{"compound": "Al8 Ir2 Ti1", "space_group": "Immm", "method": "PBEsol", "remark": "doubtful: the average over energy may be far from the value at the Fermi level itself, and can even change the other way", "density of states within about 0.4 eV of the Fermi level [states/eV per atom]": 0.353}